Al3Hf in No. 139, isolated [100] nanowire with a diameter of 0.47 nm, made, D0_22, 4-atom period as Al3Hf, competing magnetic configuration, largest site moment 0.26 μB, summed moment 0.42 μB / r2SCAN meta-GGA (remark: not checked against measurements; magnetic here, unlike the bulk, perhaps spuriously; functionals differ widely on its moments; another spin state competes) / G_ball/A (300 K, transport along the wire): 0.454 ×10¹⁵ S/m²